DFT results

CsNaPo (space group P4/nmm) by HSE → theoretical energy band gap 2.05 eV
K2PdPt2Te4 (space group Fmmm) by HSE → theoretical energy band gap 1.08 eV